With r2SCAN+rVV10, we obtain for the reaction O-Ga(NMe2)2* + H2O → O-Ga(NMe2)(OH)* + HNMe2 (co-reactant's ligand exchange; following O-H* + Ga(NMe2)3 → O-Ga(NMe2)2* + HNMe2; the grafted Ga is bonded to one O and one OH of the surface) on (101) face of α-cristobalite (SiO₂) bearing 4.9 single silanols (≡Si–OH) per square nanometre (1.63 nm² supercell) (remark: this method missed its lab check on barriers; a barrierless path may exist) an intrinsic activation energy (adsorbed state to transition state) of 0.26 eV, a transition-state energy relative to the separated reactants of -0.70 eV, a back-reaction barrier from the surface-bound products of 0.71 eV and an overall barrier Eb (biggest climb from any state to a downstream state, up to and including desorption) of 1.26 eV.